DFT results

Calculations on gaseous GeEt2 (name: diethylgermanium) with ωB97M-V//ωB97X-D3(BJ) yield a Ge 4p share of the orbital emptied by vertical ionization of 47 %, a C 2p share of the orbital emptied by vertical ionization of 22 %, a Ge 4s share of the orbital emptied by vertical ionization of 17 %, a H 1s share of the orbital emptied by vertical ionization of 9 % and a root-mean-square radius of the orbital emptied by vertical ionization of 1.9 Å.

Calculations on gaseous GeH2(NHMe2) (name: (dimethylamine)dihydridogermanium) with ωB97M-V//ωB97X-D3(BJ) yield a Ge 4p share of the orbital emptied by vertical ionization of 60 %, a Ge 4s share of the orbital emptied by vertical ionization of 22 %, a H 1s share of the orbital emptied by vertical ionization of 15 % and a root-mean-square radius of the orbital emptied by vertical ionization of 1.7 Å.